First-principles data

Compound; System; Functional; Shortest d(Ga–Cl) [Å]; Ga–N distance [Å]
gaseous GaCl3(NCMe)⁻; doublet, in loosely held pieces, anion of: (acetonitrile)trichlorogallium; ωB97X-D3(BJ); 2.252; 6.517